crystal	case	method	remark	nuclear quadrupole coupling constant C_Q of ¹⁷O [MHz]
amorphous indium gallium zinc oxide with an atomic ratio of In:Ga:Zn = 1:3:6	O atom (bonded to 2 In and 2 Zn; 3.35 Å from the defect) at interstitial H (charge -1; as a hydroxyl; nearest metals Zn at 2.3 Å, Zn at 2.3 Å, Zn at 2.6 Å, Zn at 2.7 Å and In at 2.8 Å)	LAK on r2SCAN geometries	such values missed their lab check; a learned potential made the glass; metals trap two of the electrons, and in HSE06 such forms are almost never as stable as charge +1	-1.71